NH₂ on Mo(110) in the presence of preadsorbed acac (2.3 ligands/nm²), 1.75 nm² cell, acac: acetylacetonate | rev-vdW-DF2 (remark: this method missed its lab check on clean surfaces; the layer rearranges into a lower form than its reference; the clean surface's cell may differ in width) | change in adsorption energy from the clean surface (positive if weaker) 0.17 eV